Simulation summary

- C12H16Br2O2 in P-1: r2SCAN+rVV10 electrons per atom (filled shells, Br 4p) 5.1, band centre from the valence band top (filled shells, Br 4p) -1.80 eV
- Pt6Cu5Ga in Immm: r2SCAN electrons per atom (filled shells, Pt 5d) 9.1, band centre from the Fermi level (filled shells, Pt 5d) -3.11 eV, electrons per atom (filled shells, Cu 3d) 9.7, band centre from the Fermi level (filled shells, Cu 3d) -2.34 eV, electrons per atom (filled shells, Ga 4s) 1.2, band centre from the Fermi level (filled shells, Ga 4s) -7.58 eV
- Cu2Ag5Au5 in C2/m: r2SCAN electrons per atom (filled shells, Cu 3d) 9.8, band centre from the Fermi level (filled shells, Cu 3d) -2.32 eV, electrons per atom (filled shells, Ag 4d) 9.9, band centre from the Fermi level (filled shells, Ag 4d) -4.77 eV, electrons per atom (filled shells, Au 5d) 9.8, band centre from the Fermi level (filled shells, Au 5d) -4.44 eV
- C10H11ClO3 in Cc: r2SCAN+rVV10 electrons per atom (filled shells, C 2p) 2.7, band centre from the valence band top (filled shells, C 2p) -5.55 eV, electrons per atom (filled shells, H 1s) 0.7, band centre from the valence band top (filled shells, H 1s) -5.87 eV, electrons per atom (filled shells, O 2p) 4.2, band centre from the valence band top (filled shells, O 2p) -4.88 eV
- stringhamite (CaCuSiO4·H2O): r2SCAN+U electrons per atom (filled shells, Cu 3d) 9.2, band centre from the valence band top (filled shells, Cu 3d) -3.36 eV, electrons per atom (filled shells, H 1s) 0.4, band centre from the valence band top (filled shells, H 1s) -7.30 eV, electrons per atom (filled shells, Si 3p) 0.9, band centre from the valence band top (filled shells, Si 3p) -4.10 eV
- Y2Ru2Ir3B4 in Fmmm: r2SCAN electrons per atom (filled shells, B 2p) 2.5, band centre from the Fermi level (filled shells, B 2p) -4.26 eV
- UMnAl2 in Cmcm: r2SCAN electrons per atom (filled shells, Al 3p) 2.0, band centre from the Fermi level (filled shells, Al 3p) -3.09 eV
- ZrIrPdGa in I-4m2: r2SCAN electrons per atom (filled shells, Zr 4d) 3.0, band centre from the Fermi level (filled shells, Zr 4d) -3.30 eV, electrons per atom (filled shells, Ir 5d) 8.0, band centre from the Fermi level (filled shells, Ir 5d) -3.14 eV, electrons per atom (filled shells, Pd 4d) 9.2, band centre from the Fermi level (filled shells, Pd 4d) -4.06 eV